compound	space group	system	functional	remark	ω_max(Γ) [cm^-1]
Cs2GeF2Cl4	I4/mmm	under 3 GPa	DFT (PBEsol)	without LO-TO splitting	550
HfZr2S3Se3	P3m1	-	MACE-MPA-0+D3(BJ) (machine-learned potential)	without LO-TO splitting	309
LaNi2As2	I4/mmm	under biaxial strain of -1.5% in the (001) plane	PET-MAD-S 1.6 (machine-learned potential)	without LO-TO splitting	243
Sn3MgO4	Amm2	-	DFT-LDA	without LO-TO splitting	574
Ga2S2Te	I4_1md	under biaxial strain of +0.75% in the (110) plane	DFT (r2SCAN)	without LO-TO splitting	381
ZrSn2S2Se4	P3m1	+2.4% uniaxial strain along [0001]	HSE06+D3(BJ)	without LO-TO splitting	340
SrPbHgO2ICl	Cm	-	DFT (r2SCAN)	without LO-TO splitting	567
NbPdZn2	P4/mmm	-	hybrid DFT (HSE06)	without LO-TO splitting	221
NbNiCo4	F-43m	fixed NbRhCo4 cell	DFT (PBEsol)	without LO-TO splitting	386
LiScI4	P2/m	-	HSE06+D3	without LO-TO splitting	285
CoRh2Zn	P4/mmm	-	MACE-MPA-0 (machine-learned potential)	without LO-TO splitting	233
In4AlAsSb4	R3m	-	DFT (PBEsol)	without LO-TO splitting	297